Simulation summary

Within optB88-vdW//rev-vdW-DF2, the reaction SiH3OC(CH3)(CHC(CH3)(O))* → SiH2OC(CH3)(CHC(CH3)(O))* + H* on Pt(111) (remark: not checked against measurements; a lower, chelated state may have been missed) is found to have a reaction energy (each species adsorbed separately) of -1.76 eV.
The reaction Hf* + PMe3(g) → Hf(PMe3)* at a top Hf atom (originally bonded to 6 F) on HfF4 surface with (100) orientation (in-plane supercell area: 1.52 nm2) was studied in RPBE//r²SCAN+rVV10 (remark: not checked against measurements), where its reaction energy of the ligand's uptake equals -0.67 eV.
Within DFT (r2SCAN), 4H-SiC (P63mc) doped with germanium to 1.0×10²¹ cm⁻³ (2.08% of the silicon sites) (neutral dopant in a periodic supercell, hexagonal site with 4 C neighbors, undoped r2SCAN lattice parameters, 3m site symmetry, without SOC) (remark: not checked against measurements; another form is close in energy, and other methods may prefer it) is found to have a shift of the valence band edge on doping (aligned at the host's cores) of 0.005 eV, a spectral weight kept by the valence band edge of 99 %, a share of the valence band edge on Ge of 0.8 %, a shift of the conduction band edge on doping (aligned at the host's cores) of 0.017 eV, a spectral weight kept by the conduction band edge of 99 % and a share of the conduction band edge on Ge of 1.3 %.
Within optB88-vdW//r²SCAN+rVV10, the reaction O-H* + Hf(NMe2)4 → O-Hf(NMe2)3* + HNMe2 (Hf(NMe2)4 = tetrakis(dimethylamido)hafnium) at a full inhibitor layer of hexanethiol (bound by HexSH + OH* → C6H13S* + H2O; 4.2 per nm²), less one molecule per cell, on amorphous HfO2 with 6.7×10¹⁴ OH/cm² (1.19 nm² periodic slab model) (remark: not checked against measurements; one patch of a glass that a learned potential made) is found to have a reaction energy (from the separated reactants to the adsorbed products) of -0.08 eV.
A C atom (bonded to 2 H, and to O of the surface) of intact adsorbed CH2 on hydroxylated α-Al2O3(0001) surface with 15.3 bridging OH groups per nm² (coverage 0.73 × 10¹⁴ cm⁻²) was studied in r²SCAN ΔSCF on r²SCAN+rVV10 geometries (remark: at best metastable, as a reacted form is lower), where its core-level C 1s binding energy (from the vacuum level of the adsorbate-free surface, calibrated to one measured line) equals 288.47 eV.
Within rev-vdW-DF2, Mo(110) with adsorbed MoOBr2 (remark: this method missed its lab check on binding energies; some starts fell apart, so it may be short-lived) is found to have a harmonic free energy of adsorption at 10 Pa (200 °C) of -3.80 eV, a harmonic free energy of adsorption at 10 Pa (300 °C) of -3.51 eV and a harmonic free energy of adsorption at 10 Pa (400 °C) of -3.22 eV.
Within r²SCAN+rVV10, C2H6/Si0.5Ge0.5(100) with OH bonded to the dimer Si and H bonded to the dimer Ge, alternating from side to side along the row (molecular adsorption, coverage 0.82 nm⁻²) (remark: one random arrangement of the alloy) is found to have a deformation energy of the surface of 0.02 eV, a deformation energy of the adsorbate of 0.01 eV, an interaction energy of the deformed adsorbate and surface of -0.27 eV and a nonlocal dispersion term of the adsorption energy of -0.15 eV.
Within B2GP-PLYP-D3(BJ)//ωB97X-D3(BJ), the gas-phase dissociative ionization e⁻ + SiMeI → SiI + CH3⁺ + 2 e⁻ (remark: not checked against measurements) is found to have a thermochemical threshold energy at 0 K of 12.71 eV.
A Cl atom (in ClMoO2; bonded to Mo) of the adsorbed product of the step Si-H* + MoO2Cl2 → Si-MoO2Cl* + HCl on hydrogen-passivated Si(110) surface with one H per outermost Si atom (coverage 0.80 × 10¹⁴ cm⁻²) was studied in HSE06 ΔSCF on r²SCAN+rVV10 geometries (remark: not checked against measurements; the product may have lower forms; less sure, as electrons probably drifted into a level that the hole pulls down), where its core-level Cl 2p3/2 binding-energy shift (relative to Cl bonded to Mo in gaseous MoO2Cl2) equals -2.56 eV.
An O atom (bonded to 3 In and 1 Ga; 2.39 Å from the defect) at an O vacancy (charge +2; the missing O was bonded to 1 In and 2 Ga; nearest metals Ga at 2.1 Å, In at 2.2 Å, Ga at 2.4 Å, Zn at 3.0 Å and Ga at 3.0 Å) in amorphous InGaZnO4 (cooled at 270 K/ps) was studied in DFT (r2SCAN) (remark: such values missed their lab check; a learned potential made the glass; includes a lasting rearrangement of the glass), where its quadrupole coupling C_Q of ¹⁷O equals -1.80 MHz and its field-gradient asymmetry η equals 0.67.
Within DD-RSH-CAM, substitutional La on the Ta site (La(Ta)) in B-tantalum pentoxide is found to have a distance from the La atom to its nearest neighbour, O (charge +4) of 2.22 Å, a displacement of the La atom from the lattice site (charge +4) of 0.57 Å, a distance from the La atom to its nearest neighbour, O (charge +3) of 2.23 Å, a displacement of the La atom from the lattice site (charge +3) of 0.53 Å, a distance from the La atom to its nearest neighbour, O (charge +2) of 2.24 Å and a displacement of the La atom from the lattice site (charge +2) of 0.42 Å.
Within a collision-limit estimate on r²SCAN-D4//PBE0-D3(BJ), the gas-phase reaction [AlMe2(OH)]2 → 2 AlMe2(OH) (remark: not checked against measurements) is found to have a log10 of an upper bound on the high-pressure rate constant in s⁻¹ (200 °C) of -5.3, a log10 of an upper bound on the high-pressure rate constant in s⁻¹ (300 °C) of -0.9 and a log10 of an upper bound on the high-pressure rate constant in s⁻¹ (400 °C) of 2.2.
the gas-phase reaction SeHF → Se + HF was studied in PBE0-D3(BJ) (remark: not checked against measurements; the products need a change of spin), where its activation enthalpy at 298 K (one step) equals 197.2 kJ/mol and its activation entropy at 298 K and 1 bar (one step) equals 2 J/(mol K).
Within B3LYP-D4/C-PCM, the first intermediate in the aqueous cleavage of the Si-O bond of Si(OH)F2-OH by acid hydrolysis with H3O⁺ (3 further explicit waters, etchant at 1 mol/L, associative path; at this point: adduct) is found to have a Si-O distance (bond to the leaving group) of 1.646 Å.
The Si–N complex (Si(In)–N(O)) in bixbyite indium oxide (charge +3, spin 1/2, on the In site with 6 O at a mean 2.19 Å, about C1 symmetry, nucleus: Si with 4 O at 1.73 to 1.82 Å and 1 N at 1.79 Å, part of the defect, 1.79 Å from the atom with the most spin) was studied in DD-PBE0 on HSE06 geometries, where its net spin on the atom (in its Voronoi cell) equals 0.000 electrons.
Within RPBE//rev-vdW-DF2, the dissociation of adsorbed OSiO into adsorbed SiO and O on Ru(10-15) (remark: not checked against measurements) is found to have a reaction energy (each species adsorbed separately) of -0.29 eV.
pseudomorphic Ag/Rh(100) was studied in DFT (PBEsol) (remark: the same calculation in r2SCAN+rVV10 missed its lab check on wetting), where its energy per atom to add monolayer 1 from the unstrained bulk metal (negative if it wets) equals -0.42 eV, its energy per atom to add monolayer 2 from the unstrained bulk metal equals 0.04 eV, its energy per atom to add monolayer 3 from the unstrained bulk metal equals 0.07 eV, its change in surface energy from the first monolayer, against the bulk metal equals -0.94 J/m², its binding energy per atom of the first monolayer against free atoms (positive if bound) equals 3.51 eV and its energy per atom to bury the first monolayer under the substrate's top layer equals 1.15 eV.
Within scalar-relativistic r²SCAN, a free pair of neutral iron and rhodium atoms (lowest-energy state found, zero impact parameter, as a function of c.m. collision energy) (remark: not checked against measurements) is found to have a distance of closest approach (at 1000 eV) of 0.601 Å and a distance of closest approach (at 3000 eV) of 0.4239 Å.
Within DFT (r2SCAN), the N interstitial (N(i)) in low quartz (silica) (charge +1, C1 symmetry, local vibrational mode: the only one, mainly a stretch of O-N) is found to have a share of the mode's kinetic energy (on the defect's N) of 0.52, a share of the mode's kinetic energy (on an O 1.21 Å from the defect's N) of 0.47 and an angle of the motion from the c axis (for the defect's N) of 73 degrees.
Within DFT (r2SCAN), P on Si's site next to interstitial H in 4H-SiC (P63mc) (4H polytype, charge 0, Cs symmetry, local vibrational mode: the 4th highest of 5, mostly of atoms other than the defect's H and P, in a phonon gap) is found to have a share of the mode's kinetic energy (on a C 1.84 Å from the defect's P, the highest in share of 3 such) of 0.44, a share of the mode's kinetic energy (on a C 1.84 Å from the defect's P, the 2nd highest in share of 3 such) of 0.10, a share of the mode's kinetic energy (on a C 1.84 Å from the defect's P, the 3rd highest in share of 3 such) of 0.05, a share of the mode's kinetic energy (on a Si 1.87 Å from the defect's H) of 0.04 and a share of the mode's kinetic energy (on a C 1.98 Å from the defect's P) of 0.04.
Within optB88-vdW//rev-vdW-DF2, the reaction Al(CH3)3* → Al(CH3)2* + CH3* on Al/Ni-terminated NiAl(110) (remark: the same calculation in rev-vdW-DF2 missed its lab check) is found to have an activation barrier from the adsorbed reactant of 0.21 eV and an energy of the transition state relative to the gas-phase reactant of -0.73 eV.
Within r²SCAN+rVV10//rev-vdW-DF2, the elementary step Ir(CH2CHCH2)2* + O* → Ir(CH2CHCH2)* + CH2CH(CH2)O* on Ir(211) (remark: the same calculation in rev-vdW-DF2 missed its lab check; only an estimate, as no saddle converged) is found to have an activation barrier from the separately adsorbed reactants of 2.79 eV.
an individual iridium atom adsorbed on the (111) surface of copper under an equibiaxial compressive strain of 3% was studied in r²SCAN+rVV10, where its distance to the nearest Cu atom (at its lowest site) equals 2.33 Å, its height above the clean surface's outermost atom (at its lowest site) equals 1.78 Å, its Bader charge (at its lowest site) equals -0.41 e and its magnitude of its Hirshfeld spin moment (at its lowest site) equals 0.63 μB.
Within B2GP-PLYP-D3(BJ)//ωB97X-D3(BJ), the gas-phase electron-impact dissociative ionization SiCl3(NH3) + e⁻ → NH3⁺ + SiCl3 + 2e⁻ (remark: not checked against measurements) is found to have a thermochemical threshold energy at 0 K of 10.34 eV.